Computed values

According to a collision-limit estimate on r²SCAN-D4//PBE0-D3(BJ), the gas-phase reaction YI2 → YI + I (remark: not checked against measurements) has a log10 of the upper limit to the high-pressure-limit rate constant (s⁻¹) at 200 °C of -24.6, a log10 of the upper limit to the high-pressure-limit rate constant (s⁻¹) at 300 °C of -17.7 and a log10 of the upper limit to the high-pressure-limit rate constant (s⁻¹) at 400 °C of -12.9.
At the a collision-limit estimate on PBE0-D3(BJ) level, the gas-phase reaction CrO2I2 → CrO2I + I (remark: not checked against measurements) shows a log10 of the upper limit to the high-pressure-limit rate constant (s⁻¹) at 200 °C of -1.4, a log10 of the upper limit to the high-pressure-limit rate constant (s⁻¹) at 300 °C of 1.8 and a log10 of the upper limit to the high-pressure-limit rate constant (s⁻¹) at 400 °C of 4.0.
According to a collision-limit estimate on ωB97M(2)//PBE0-D3(BJ), the gas-phase reaction VHCl3 → VCl3 + H (remark: not checked against measurements) has a log10 of the upper limit to the high-pressure-limit rate constant (s⁻¹) at 200 °C of -4.5, a log10 of the upper limit to the high-pressure-limit rate constant (s⁻¹) at 300 °C of -0.9 and a log10 of the upper limit to the high-pressure-limit rate constant (s⁻¹) at 400 °C of 1.6.
At the a collision-limit estimate on PBE0-D3(BJ) level, the gas-phase reaction Ga(NEtMe)3 → Ga(NEtMe)2 + NEtMe (remark: not checked against measurements) shows a log10 of the upper limit to the high-pressure-limit rate constant (s⁻¹) at 200 °C of -11.2, a log10 of the upper limit to the high-pressure-limit rate constant (s⁻¹) at 300 °C of -5.6 and a log10 of the upper limit to the high-pressure-limit rate constant (s⁻¹) at 400 °C of -1.7.
According to a collision-limit estimate on ωB97M-V//PBE0-D3(BJ), the gas-phase reaction SiF3(NHtBu) → SiF3 + NHtBu (remark: not checked against measurements) has a log10 of the upper limit to the high-pressure-limit rate constant (s⁻¹) at 200 °C of -33.5, a log10 of the upper limit to the high-pressure-limit rate constant (s⁻¹) at 300 °C of -24.2 and a log10 of the upper limit to the high-pressure-limit rate constant (s⁻¹) at 400 °C of -17.7.
At the a collision-limit estimate on CCSD(T)//PBE0-D3(BJ) level, the gas-phase reaction AlCl(OH)2 → Al(OH)2 + Cl (remark: not checked against measurements) shows a log10 of the upper limit to the high-pressure-limit rate constant (s⁻¹) at 200 °C of -37.9, a log10 of the upper limit to the high-pressure-limit rate constant (s⁻¹) at 300 °C of -28.4 and a log10 of the upper limit to the high-pressure-limit rate constant (s⁻¹) at 400 °C of -21.8.
At the a collision-limit estimate on r²SCAN-D4//PBE0-D3(BJ) level, the gas-phase reaction SiF → Si + F (remark: not checked against measurements) shows a log10 of the upper limit to the high-pressure-limit rate constant (s⁻¹) at 200 °C of -49.2, a log10 of the upper limit to the high-pressure-limit rate constant (s⁻¹) at 300 °C of -37.9 and a log10 of the upper limit to the high-pressure-limit rate constant (s⁻¹) at 400 °C of -30.0.
According to a collision-limit estimate on r²SCAN-D4//PBE0-D3(BJ), the gas-phase reaction HfI4 → HfI3 + I (remark: not checked against measurements) has a log10 of the upper limit to the high-pressure-limit rate constant (s⁻¹) at 200 °C of -21.1, a log10 of the upper limit to the high-pressure-limit rate constant (s⁻¹) at 300 °C of -14.3 and a log10 of the upper limit to the high-pressure-limit rate constant (s⁻¹) at 400 °C of -9.6.
According to a collision-limit estimate on PBE0-D3(BJ), the gas-phase reaction TaEtF4 → TaF4 + Et (remark: not checked against measurements) has a log10 of the upper limit to the high-pressure-limit rate constant (s⁻¹) at 200 °C of -9.8, a log10 of the upper limit to the high-pressure-limit rate constant (s⁻¹) at 300 °C of -4.7 and a log10 of the upper limit to the high-pressure-limit rate constant (s⁻¹) at 400 °C of -1.1.
According to a collision-limit estimate on ωB97M-V//PBE0-D3(BJ), the gas-phase reaction CdH → Cd + H (remark: not checked against measurements) has a log10 of the upper limit to the high-pressure-limit rate constant (s⁻¹) at 200 °C of 4.9, a log10 of the upper limit to the high-pressure-limit rate constant (s⁻¹) at 300 °C of 6.6 and a log10 of the upper limit to the high-pressure-limit rate constant (s⁻¹) at 400 °C of 7.7.
At the a collision-limit estimate on ωB97M(2)//PBE0-D3(BJ) level, the gas-phase reaction SeH(NEtMe) → SeH + NEtMe (remark: not checked against measurements) shows a log10 of the upper limit to the high-pressure-limit rate constant (s⁻¹) at 200 °C of -4.8, a log10 of the upper limit to the high-pressure-limit rate constant (s⁻¹) at 300 °C of -0.8 and a log10 of the upper limit to the high-pressure-limit rate constant (s⁻¹) at 400 °C of 2.0.
At the a collision-limit estimate on CCSD(T)//PBE0-D3(BJ) level, the gas-phase reaction Hf(vinyl)Cl3 → HfCl3 + vinyl (remark: not checked against measurements) shows a log10 of the upper limit to the high-pressure-limit rate constant (s⁻¹) at 200 °C of -20.7, a log10 of the upper limit to the high-pressure-limit rate constant (s⁻¹) at 300 °C of -13.9 and a log10 of the upper limit to the high-pressure-limit rate constant (s⁻¹) at 400 °C of -9.1.
At the a collision-limit estimate on r²SCAN-D4//PBE0-D3(BJ) level, the gas-phase reaction Cu(hfac) → Cu + hfac (hfac: hexafluoroacetylacetonato) (remark: not checked against measurements) shows a log10 of the upper limit to the high-pressure-limit rate constant (s⁻¹) at 200 °C of -23.9, a log10 of the upper limit to the high-pressure-limit rate constant (s⁻¹) at 300 °C of -16.6 and a log10 of the upper limit to the high-pressure-limit rate constant (s⁻¹) at 400 °C of -11.6.
According to a collision-limit estimate on ωB97M-V//PBE0-D3(BJ), the gas-phase reaction PCl2(NHMe) → PCl2 + NHMe (remark: not checked against measurements) has a log10 of the upper limit to the high-pressure-limit rate constant (s⁻¹) at 200 °C of -17.2, a log10 of the upper limit to the high-pressure-limit rate constant (s⁻¹) at 300 °C of -10.9 and a log10 of the upper limit to the high-pressure-limit rate constant (s⁻¹) at 400 °C of -6.5.
At the a collision-limit estimate on ωB97M-V//PBE0-D3(BJ) level, the gas-phase reaction BMe2(nBu) → BMe2 + nBu (remark: not checked against measurements) shows a log10 of the upper limit to the high-pressure-limit rate constant (s⁻¹) at 200 °C of -27.0, a log10 of the upper limit to the high-pressure-limit rate constant (s⁻¹) at 300 °C of -18.7 and a log10 of the upper limit to the high-pressure-limit rate constant (s⁻¹) at 400 °C of -12.9.
At the a collision-limit estimate on PBE0-D3(BJ) level, the gas-phase reaction [WCl5]2 → 2 WCl5 (remark: not checked against measurements; a ground state's spin is unsure; spin-orbit coupling is treated only roughly) shows a log10 of the upper limit to the high-pressure-limit rate constant (s⁻¹) at 200 °C of 11.7 and a log10 of the upper limit to the high-pressure-limit rate constant (s⁻¹) at 300 °C of 13.0.
According to a collision-limit estimate on r²SCAN-D4//PBE0-D3(BJ), the gas-phase reaction CH3F → CH3 + F (remark: not checked against measurements) has a log10 of the upper limit to the high-pressure-limit rate constant (s⁻¹) at 200 °C of -31.7, a log10 of the upper limit to the high-pressure-limit rate constant (s⁻¹) at 300 °C of -23.2 and a log10 of the upper limit to the high-pressure-limit rate constant (s⁻¹) at 400 °C of -17.1.
According to a collision-limit estimate on ωB97M-V//PBE0-D3(BJ), the gas-phase reaction [LiF]2 → 2 LiF (remark: not checked against measurements) has a log10 of the upper limit to the high-pressure-limit rate constant (s⁻¹) at 200 °C of -10.6, a log10 of the upper limit to the high-pressure-limit rate constant (s⁻¹) at 300 °C of -5.9 and a log10 of the upper limit to the high-pressure-limit rate constant (s⁻¹) at 400 °C of -2.5.
At the a collision-limit estimate on ωB97M-V//PBE0-D3(BJ) level, the gas-phase reaction W(CO)5(PEt3) → W(CO)5 + PEt3 (remark: not checked against measurements) shows a log10 of the upper limit to the high-pressure-limit rate constant (s⁻¹) at 200 °C of -5.7, a log10 of the upper limit to the high-pressure-limit rate constant (s⁻¹) at 300 °C of -1.2 and a log10 of the upper limit to the high-pressure-limit rate constant (s⁻¹) at 400 °C of 1.9.
According to a collision-limit estimate on CCSD(T)//PBE0-D3(BJ), the gas-phase reaction PdMe2(tmeda) → PdMe2 + tmeda (tmeda: tetramethylethylenediamine) (remark: not checked against measurements) has a log10 of the upper limit to the high-pressure-limit rate constant (s⁻¹) at 200 °C of -1.1, a log10 of the upper limit to the high-pressure-limit rate constant (s⁻¹) at 300 °C of 2.6 and a log10 of the upper limit to the high-pressure-limit rate constant (s⁻¹) at 400 °C of 5.1.
At the a collision-limit estimate on PBE0-D3(BJ) level, the gas-phase reaction GeCl3(OEt) → GeCl2(OEt) + Cl (remark: not checked against measurements) shows a log10 of the upper limit to the high-pressure-limit rate constant (s⁻¹) at 200 °C of -23.5, a log10 of the upper limit to the high-pressure-limit rate constant (s⁻¹) at 300 °C of -16.4 and a log10 of the upper limit to the high-pressure-limit rate constant (s⁻¹) at 400 °C of -11.4.
At the a collision-limit estimate on PBE0-D3(BJ) level, the gas-phase reaction YCp2(SMe) → YCp2 + SMe (remark: not checked against measurements) shows a log10 of the upper limit to the high-pressure-limit rate constant (s⁻¹) at 200 °C of -22.7, a log10 of the upper limit to the high-pressure-limit rate constant (s⁻¹) at 300 °C of -15.4 and a log10 of the upper limit to the high-pressure-limit rate constant (s⁻¹) at 400 °C of -10.3.
According to a collision-limit estimate on PBE0-D3(BJ), the gas-phase reaction Ca(NMe2)2 → Ca(NMe2) + NMe2 (remark: not checked against measurements) has a log10 of the upper limit to the high-pressure-limit rate constant (s⁻¹) at 200 °C of -8.2, a log10 of the upper limit to the high-pressure-limit rate constant (s⁻¹) at 300 °C of -3.5 and a log10 of the upper limit to the high-pressure-limit rate constant (s⁻¹) at 400 °C of -0.1.
At the a collision-limit estimate on r²SCAN-D4//PBE0-D3(BJ) level, the gas-phase reaction RuCl → Ru + Cl (remark: not checked against measurements; spin-orbit coupling is treated only roughly) shows a log10 of the upper limit to the high-pressure-limit rate constant (s⁻¹) at 200 °C of -23.8, a log10 of the upper limit to the high-pressure-limit rate constant (s⁻¹) at 300 °C of -17.0 and a log10 of the upper limit to the high-pressure-limit rate constant (s⁻¹) at 400 °C of -12.3.
At the a collision-limit estimate on ωB97M(2)//PBE0-D3(BJ) level, the gas-phase reaction PtMe2(PMe3)2 → PtMe2(PMe3) + PMe3 (remark: not checked against measurements) shows a log10 of the upper limit to the high-pressure-limit rate constant (s⁻¹) at 200 °C of -1.6, a log10 of the upper limit to the high-pressure-limit rate constant (s⁻¹) at 300 °C of 2.1 and a log10 of the upper limit to the high-pressure-limit rate constant (s⁻¹) at 400 °C of 4.7.
According to a collision-limit estimate on ωB97M(2)//PBE0-D3(BJ), the gas-phase reaction [AlEt3]2 → 2 AlEt3 (remark: not checked against measurements; at the collision or kT/h limit) has a log10 of the upper limit to the high-pressure-limit rate constant (s⁻¹) at 400 °C of 13.1.
According to a collision-limit estimate on r²SCAN-D4//PBE0-D3(BJ), the gas-phase reaction SnCl4(thf) → SnCl4 + THF (thf: tetrahydrofuran) (remark: not checked against measurements) has a log10 of the upper limit to the high-pressure-limit rate constant (s⁻¹) at 200 °C of 12.4.
According to a collision-limit estimate on r²SCAN-D4//PBE0-D3(BJ), the gas-phase reaction Ba(iPr-amd)2 → Ba(iPr-amd) + iPr-amd (iPr-amd: N,N'-diisopropylacetamidinato) (remark: not checked against measurements) has a log10 of the upper limit to the high-pressure-limit rate constant (s⁻¹) at 200 °C of -18.5, a log10 of the upper limit to the high-pressure-limit rate constant (s⁻¹) at 300 °C of -11.4 and a log10 of the upper limit to the high-pressure-limit rate constant (s⁻¹) at 400 °C of -6.4.
According to a collision-limit estimate on r²SCAN-D4//PBE0-D3(BJ), the gas-phase reaction Si2H6 → SiH3 + SiH3 (remark: not checked against measurements) has a log10 of the upper limit to the high-pressure-limit rate constant (s⁻¹) at 200 °C of -14.7, a log10 of the upper limit to the high-pressure-limit rate constant (s⁻¹) at 300 °C of -9.1 and a log10 of the upper limit to the high-pressure-limit rate constant (s⁻¹) at 400 °C of -5.1.
According to a collision-limit estimate on PBE0-D3(BJ), the gas-phase reaction S(OH) → S + OH (remark: not checked against measurements) has a log10 of the upper limit to the high-pressure-limit rate constant (s⁻¹) at 200 °C of -19.7, a log10 of the upper limit to the high-pressure-limit rate constant (s⁻¹) at 300 °C of -13.5 and a log10 of the upper limit to the high-pressure-limit rate constant (s⁻¹) at 400 °C of -9.1.
According to a collision-limit estimate on ωB97M-V//PBE0-D3(BJ), the gas-phase reaction Pt(CO)3(SMe2) → Pt(CO)3 + Me2S (remark: not checked against measurements; at the collision or kT/h limit) has a log10 of the upper limit to the high-pressure-limit rate constant (s⁻¹) at 200 °C of 13.0.
According to a collision-limit estimate on ωB97M-V//PBE0-D3(BJ), the gas-phase reaction BCl2(NMe2) → BCl(NMe2) + Cl (remark: not checked against measurements) has a log10 of the upper limit to the high-pressure-limit rate constant (s⁻¹) at 200 °C of -38.8, a log10 of the upper limit to the high-pressure-limit rate constant (s⁻¹) at 300 °C of -29.0 and a log10 of the upper limit to the high-pressure-limit rate constant (s⁻¹) at 400 °C of -22.1.